{"formula": "amorphous 51La2O3·49Ta2O5", "xc": "r2SCAN+rVV10", "remark": "a learned potential made the glass", "mean Born charge (La) [e]": 4.31, "mean Born charge (O) [e]": -2.44, "mean Born charge (Ta) [e]": 5.39}
{"formula": "amorphous 41.7In2O3·37.9SiO2·9.8Al2O3·10.6ZnO", "xc": "r2SCAN+rVV10", "remark": "a learned potential made the glass", "mean Born charge (Al) [e]": 2.80, "mean Born charge (In) [e]": 3.20, "mean Born charge (O) [e]": -1.94, "mean Born charge (Si) [e]": 3.24, "mean Born charge (Zn) [e]": 2.10}
{"formula": "amorphous 71.1SnO2·25.8ZnO·3.1Ga2O3", "xc": "r2SCAN+rVV10", "remark": "a learned potential made the glass", "mean Born charge (Ga) [e]": 3.20, "mean Born charge (O) [e]": -2.08, "mean Born charge (Sn) [e]": 4.08, "mean Born charge (Zn) [e]": 2.24}
{"formula": "amorphous Hf64Al36 oxide", "xc": "r2SCAN+rVV10", "remark": "a learned potential made the glass", "mean Born charge (Al) [e]": 3.00, "mean Born charge (Hf) [e]": 4.83, "mean Born charge (O) [e]": -2.29}
{"formula": "a-Sb33Te31Se36", "xc": "r2SCAN+rVV10", "remark": "a learned potential made the glass", "mean Born charge (Sb) [e]": 3.52, "mean Born charge (Se) [e]": -2.45, "mean Born charge (Te) [e]": -1.01}
{"formula": "a-B25C43H32 (at.%, 2.374 g/cm3)", "xc": "r2SCAN+rVV10", "remark": "a learned potential made the glass; the glass is under strong stress", "mean Born charge (B) [e]": 1.29, "mean Born charge (C) [e]": -0.71, "mean Born charge (H) [e]": -0.05}
{"formula": "a-Ge45As6Se49", "xc": "r2SCAN+rVV10", "remark": "a learned potential made the glass", "mean Born charge (As) [e]": -0.28, "mean Born charge (Ge) [e]": 2.02, "mean Born charge (Se) [e]": -1.80}
{"formula": "amorphous Ga29Sb18Se29S24", "xc": "r2SCAN+rVV10", "remark": "a learned potential made the glass", "mean Born charge (Ga) [e]": 2.65, "mean Born charge (S) [e]": -2.19, "mean Born charge (Sb) [e]": 1.67, "mean Born charge (Se) [e]": -1.88}
{"formula": "a-Si0.5Al0.32Hf0.18O0.736N0.736", "xc": "r2SCAN+rVV10", "remark": "a learned potential made the glass", "mean Born charge (Al) [e]": 2.80, "mean Born charge (Hf) [e]": 4.40, "mean Born charge (N) [e]": -2.43, "mean Born charge (O) [e]": -2.05, "mean Born charge (Si) [e]": 3.23}
{"formula": "amorphous La49Si23Zr16Sc12 oxide", "xc": "r2SCAN+rVV10", "remark": "a learned potential made the glass", "mean Born charge (La) [e]": 4.12, "mean Born charge (O) [e]": -2.34, "mean Born charge (Sc) [e]": 3.57, "mean Born charge (Si) [e]": 3.24, "mean Born charge (Zr) [e]": 4.75}
{"formula": "amorphous 60ZnO·20GeO2·20WO3", "xc": "r2SCAN+rVV10", "remark": "a learned potential made the glass", "mean Born charge (Ge) [e]": 3.44, "mean Born charge (O) [e]": -1.93, "mean Born charge (W) [e]": 5.13, "mean Born charge (Zn) [e]": 2.27}
{"formula": "amorphous 88.3HfO2·11.7La2O3", "xc": "r2SCAN+rVV10", "remark": "a learned potential made the glass", "mean Born charge (Hf) [e]": 4.88, "mean Born charge (La) [e]": 4.28, "mean Born charge (O) [e]": -2.51}